We ran r²SCAN on a Ga atom (neighbours O at 1.83, 1.85 and 1.86 Å; H at 1.60 Å; nearest metal Zn at 3.12 Å; 1.6 Å from the defect) at an O vacancy holding one H (charge +1; as H on metal; the missing O was bonded to 2 In, 1 Ga and 1 Zn; nearest metals Zn at 2.1 Å, Ga at 2.2 Å, In at 2.6 Å, In at 2.7 Å and Ga at 3.3 Å) in amorphous InGaZnO4 of low density (4.75 g/cm³) (remark: such values missed their lab check; a learned potential made the glass) and found that its nuclear quadrupole coupling constant C_Q of ⁷¹Ga is 11.3 MHz and its quadrupole asymmetry parameter η is 0.67.